W substituting for Si at the coincidence interface of Si-terminated CoSi2(111) with Ru(0001), one solute atom per 0.86 nm², matched at 7:13 surface cells, rotated by 5.2°, Ru strained by 2% and 2% by DFT (r2SCAN) (remark: this method missed its lab check; an idealized interface, with no sites tried inside the Ru; the conductor would break within itself first) => Rice-Wang change in the work of separation per solute atom (negative if embrittling) (solute on the Ru fracture surface) 2.59 eV, change in the work of separation per area (solute on the Ru fracture surface) 0.48 J/m²
V_O with added N near the a-ZrO2/a-Al2O3 interface, 0.1 Å deep in a-Al2O3, measured from interface 1 by hybrid DFT (HSE06) (remark: one site in one model; includes a wider rearrangement of the stack; a lower structure may be missing; not checked against measurements) => passivation reaction energy (negative if exothermic) exchanging atoms with N2 molecules (Fermi level at mid-gap of amorphous ZrO2) 1.57 eV, passivation reaction energy (negative if exothermic) from NH3, releasing 3/2 H2 (Fermi level at mid-gap of amorphous ZrO2) 2.68 eV